Task: estimate the r²SCAN ΔSCF on r²SCAN+rVV10 geometries result for a surface N atom (bonded to 4 Ta, and to Ga of the adsorbate; 0.2 Å above the adsorbate-free surface's top heavy atom) beside intact adsorbed GaEt3 on bare cubic TaN(100), distorted (coverage 0.65 per nm²) (remark: its lab check passed, but had no case like this; the thin slab distorts; the surface is metastable, as it has a lower form; the slab is probably too thin, so it may be 0.4 eV off).
Answer: N 1s core-level binding energy (CLBE, Fermi-level reference, aligned to one measured peak) 397.78 eV, binding energy offset of the nitrogen 1s photoemission peak from the substrate's own peak -0.65 eV, N 1s core-level shift excluding final-state screening, relative to the same line of the substrate -0.71 eV and relaxation contribution to the N 1s chemical shift with respect to the substrate peak 0.06 eV